Cu3AmS3 (#162) by DFT-r2SCAN => mean Bader basin volume V_Bader of Cu 12.7 Å^3, mean Bader basin volume V_Bader of Am 19.7 Å^3, mean Bader basin volume V_Bader of S 22.7 Å^3